{"compound": "a 5-layer stack of MoS2 in AbA BcB CbC BcB CaC stacking", "system": "sites lettered from the bottom, anions in capitals", "method": "r2SCAN+rVV10", "remark": "not checked against measurements", "interlayer adhesion energy per interface [meV/Å^2]": 22.24, "potential step (top vacuum minus bottom vacuum) [mV]": -111.5, "out-of-plane polarization P_2D (positive upward) [pC/m]": -0.987}
{"compound": "amorphous SiBCN with 8% H (modelled as Si28B24N54C8H10)", "system": "one CO2 molecule, at one cell's bottleneck, in a ring of 7 Si, 4 B, 1 C and 10 N atoms, centred 2.17 Å from the nearest atom of the undisturbed glass, closest contact O to H 2.05 Å", "method": "PBE0-D3(BJ) on r2SCAN+rVV10 geometries", "remark": "not checked against measurements; the glass is a bond-switching model; for the intact gas, which may also react with the glass", "permeation barrier (highest point on the lowest-barrier path through the glass, relative to the free gas) [eV]": 0.78, "Ea for diffusion (highest transition state on the easiest route through the glass vs. the most stable site) [eV]": 1.31}